ligand-exchange pathway from RhHCl2 + AlH3 to RhH2Cl + AlH2Cl in the gas phase by ωB97X-D3(BJ) -> d(Rh–H) of the new bond in the first product 1.50 Å, Rh-H Mayer BO (bond formed, product 1) 0.96, q_Rh (Hirshfeld, product 1) 0.34 e, r(Al–Cl) for the bond formed in the second product 2.10 Å, Mayer bond order (MBO) of the newly formed Al–Cl bond in the second product 1.18, q_Hirshfeld(Al) in product 2 0.52 e